With r2SCAN+rVV10, from the optical spectrum, we obtain for tetragonal La8GeSb5 (#82) a plasma frequency of the Drude term of 1.95 eV.
With r2SCAN, from the optical spectrum, we obtain for tetragonal Na4Li2GeSbS2 (#139) a plasma frequency of the Drude term of 4.82 eV.
With r2SCAN, from the optical spectrum, we obtain for cubic Ca4InPb3 (#229) a plasma frequency of the Drude term of 6.48 eV.
With r2SCAN, from the optical spectrum, we obtain for rhombohedral Cu37Ga9Si6 (#160) (wavelength: 633, thickness: 10) a plasma frequency of the Drude term of 3.31 eV.
With r2SCAN, from the optical spectrum, we obtain for orthorhombic Sc2HfSe4 (#65) a plasma frequency of the Drude term of 4.05 eV.
With r2SCAN, from the optical spectrum, we obtain for cubic Mg2NiGa (#216) a plasma frequency of the Drude term of 6.30 eV.
With r2SCAN+rVV10, from the optical spectrum, we obtain for orthorhombic Ag2TeS (#36) a plasma frequency of the Drude term of 1.59 eV.
With r2SCAN, from the optical spectrum, we obtain for rhombohedral CaTi4N5 (#166) a plasma frequency of the Drude term of 4.32 eV.
With r2SCAN, from the optical spectrum, we obtain for trigonal Mg15Ti2O14NF4 (#164) a plasma frequency of the Drude term of 2.02 eV.
With r2SCAN+rVV10, from the optical spectrum, we obtain for rhombohedral Sr2LaY2Se4I2 (#166) a plasma frequency of the Drude term of 2.77 eV.
Calculations on tetragonal SrCa4Ir (#87) with r2SCAN, from the optical spectrum yield a plasma frequency of the Drude term of 2.94 eV.
With r2SCAN, from the optical spectrum, we obtain for Na2TlW2Mo2O12 (P-4m2) a plasma frequency of the Drude term of 4.76 eV.
With r2SCAN, from the optical spectrum, we obtain for Sr7LaTa6V2O24 (R3) a plasma frequency of the Drude term of 1.98 eV.
With r2SCAN, from the optical spectrum, we obtain for rhombohedral Rb3C6F2 (#166) a plasma frequency of the Drude term of 3.47 eV.
With r2SCAN+rVV10, from the optical spectrum, we obtain for orthorhombic KBa2HfTe5 (#63) a plasma frequency of the Drude term of 3.04 eV.
Calculations on cubic Ca4BiSb3 (#221) with r2SCAN, from the optical spectrum yield a plasma frequency of the Drude term of 3.66 eV.